crystal  symmetry  method  crystal density [g/cc]  E_hull (compound itself excluded from the hull) [meV/atom]  energy of cohesion [eV/atom]
NaRa3Ti5Ta3O21  Cmc21  r2SCAN  7.01  19  6.65
Ca4Ge4O11  P1  r2SCAN+rVV10  4.89  139  5.41